When ZnHgTe2 (Pmn21) (at 1 GPa) is calculated with DFT (PBEsol), the lowest optical phonon at the zone centre (negative if imaginary) is 18.54 cm⁻¹.

When Mg2SeTe (P3m1) (at 3 GPa) is calculated with SCAN, the volume is 27.9 Å³ per atom.

When B4PAsSb2 (Amm2) is calculated with HSE06 hybrid DFT, the calculated band gap is 1.31 eV.

We ran HSE06 hybrid DFT on BaZn2GeAs (I4mm) and found that its calculated band gap is 0.00 eV.

We ran DFT (PBEsol) on nickel tungsten selenide (NiWSe$_4$) (P2/c, monoclinic) (remark: without LO-TO splitting) and found that its highest zone-center phonon is 264 cm⁻¹.

We ran DFT (PBEsol) on lithium palladium phosphide (LiPdP) (F$\bar{4}$3m, cubic) and found that its bulk modulus is 104 GPa.

We ran r2SCAN meta-GGA on CaReF6 (R-3) (remark: without LO-TO splitting) and found that its highest zone-center phonon is 669 cm⁻¹.

When cubic barium difluoride (-3% biaxial strain in the (001) plane) is calculated with PET-OMAD-S (machine-learned potential), the mean lattice thermal conductivity at 300 K is 7.846 W/(m K), the lattice thermal conductivity across the c axis at 300 K is 7.711 W/(m K), the lattice thermal conductivity along the c axis at 300 K is 8.117 W/(m K) and the mean lattice thermal conductivity at 300 K with a single isotope of each element is 7.869 W/(m K). Experiment gives unstrained BaF2 (Fm-3m) a thermal conductivity of 11.7 W/(m K). Experiment gives unstrained BaF2 (fluorite, Fm-3m) a thermal conductivity of 12 W/(m K) (300 K) and a thermal conductivity of 0.12 W/(cm K) (single crystal, 273 K).

When zinc lanthanum indium silicide (Zn$_2$LaInSi) (I4mm, tetragonal) (on the lattice of Mg2LaInSi) is calculated with r2SCAN meta-GGA, the resistivity times mean free path, ρλ (along c) is 13.46 10⁻¹⁶ Ω m².

When intermetallic SrAu$_2$Ga (R$\bar{3}$m, rhombohedral) is calculated with HSE06 hybrid DFT, the density of states within about 0.2 eV of the Fermi level is 0.354 states/eV per atom, the mean Fermi velocity is 9.658 10⁵ m/s, the shear modulus (Hill average) is 23.79 GPa, the Young's modulus (Hill average) is 62.67 GPa, the Poisson's ratio (Hill average) is 0.317 and the longitudinal speed of sound in a polycrystal is 3.061 km/s.

We ran MACE-MPA-0+D3(BJ) (machine-learned potential) on Mg$_2$Si$_2$GeO$_8$ (C2, monoclinic) and found that its bulk modulus is 175 GPa.

When CsGaSe2 (C2) is calculated with DFT (PBEsol), the volume is 37.8 Å³ per atom.